Calculated properties

With PBEsol on r2SCAN+rVV10 geometries, we obtain for a short-circuited TaC(111)/ZnO(0001)/TaC(111) capacitor with a wurtzite film and C-terminated electrodes (MFM stack with abrupt interfaces, single-domain FE of 8 cation layers, rock-salt-phase TaC strained to the FE lattice) (remark: not checked against measurements; carriers spilled into the film in r2SCAN+rVV10, so barriers and fields reflect a pinned band edge, not the interface) an out-of-plane electric field in the film (negative if it opposes the polarization) of 8.0 MV/cm. With RPBE on r2SCAN+rVV10 geometries, we obtain for a shorted capacitor of polar (Pca21) ZrO2 (111) between Ru(0001) electrodes (6 cation planes thick, hcp Ru strained to fit the film, abrupt single-domain model, polarization counted from cubic fluorite, with 1/2 O removed and 1/2 N added for each outermost cation at its top interface, polarized toward the top interface) (remark: not checked against measurements) an out-of-plane electric field in the film (negative if it opposes the polarization) of -0.8 MV/cm. With RPBE on r2SCAN+rVV10 geometries, we obtain for a shorted capacitor of wurtzite Al0.67Sc0.33N (0001) between Ru(0001) electrodes (8 cation planes thick, ordered alloy with zigzag chains of the rarer cation, hcp Ru strained to fit the film, abrupt single-domain model, with 1/3 N added for each outermost cation at its top interface, polarized away from the top interface) (remark: not checked against measurements) an out-of-plane electric field in the film (negative if it opposes the polarization) of -1.5 MV/cm. With LDA on r2SCAN+rVV10 geometries, we obtain for a shorted capacitor of wurtzite Al0.67Sc0.33N (0001) on Mo(110) and under Ti-ended TiN(111) (8 cation planes thick, ordered alloy with zigzag chains of the rarer cation, bcc Mo and rock-salt TiN strained to fit the film, abrupt single-domain model, polarized toward the top interface) (remark: not checked against measurements; the top electrode is strained by up to 5.6%) an out-of-plane electric field in the film (negative if it opposes the polarization) of 3.4 MV/cm.